MgCd7Te8 (space group I-42m), In substituting for Cd (site 3 of 3), 1 in 14
functional: WC
remark: doubtful: it includes the strain energy of another functional's geometry
substitution energy E_sub: 0.55 eV